With HSE06, we obtain for a NH-decorated O vacancy near the interface of orthorhombic Hf0.5Zr0.5O2(100) on an amorphous SiO2 layer (0.3 Å into the orthorhombic Hf0.5Zr0.5O2 from interface 1) (remark: one site in one model; a metastable level; a nearby site is lower; a lower state of another sort isn't counted; includes a wider rearrangement of the stack; its depth differs with its charge; this method missed its lab check) an ε(+2/+1) above the valence band of orthorhombic-phase Hf0.5Zr0.5O2 of 2.05 eV.